First-principles data

When a free-standing (001) film of 2 cation layers cut from polar orthorhombic (Pca21) ZrO2 (polar axis c, with 1 × (OH⁻ added on the positive face and H⁺ added on the negative face) per 27 Å² cell) is calculated with r2SCAN+rVV10 (remark: not checked against measurements; it may have no barrier to the lower form; sensitive to the arrangement of H; only metastable), the vacuum level (VL) offset of the +P face with respect to the −P face is 0.29 eV. We ran PBEsol on r2SCAN+rVV10 geometries on an isolated slab with 8 metal-atom layers built from bulk ferroelectric Pca21 Hf$_{0.5}$Zr$_{0.5}$O$_{2}$ in the (101) orientation (polarization along the c axis, alternating Hf/Zr layers, per 37 Å² surface cell: 3 adsorbed H$_{2}$O per side, 1 H⁺ moved from the positive to the negative side) (remark: not checked against measurements; some molecules are loosely bound and turn easily; sensitive to the arrangement of H) and found that its vacuum level (VL) offset of the +P face with respect to the −P face is -0.44 eV. When an isolated slab with 8 metal-atom layers built from bulk ferroelectric Pca21 HfO$_{2}$ in the (101) orientation (in-plane lattice biaxially strained by +1.5%, c is the polar axis, negative face decorated with H⁺ and positive face with OH⁻, each at 1 per 37 Å²) is calculated with HSE06 on r2SCAN+rVV10 geometries (remark: not checked against measurements; sensitive to the arrangement of H), the vacuum level (VL) offset of the +P face with respect to the −P face is 1.84 eV and the ΔIP vs. bare film (bulk VBM reference, mean of both surfaces) is 0.09 eV. When a (0001)-cut slab of B4 (wurtzite, P63mc) AlN with 6 cationic layers and vacuum on both sides (cell: 2×2, cell area: 33 Å², adsorbates per cell: 3 × (Cl⁻ on positive face + H⁺ on negative face)) is calculated with PBEsol on r2SCAN+rVV10 geometries (remark: not checked against measurements; sensitive to the arrangement of H), the vacuum level (VL) offset of the +P face with respect to the −P face is 4.27 eV.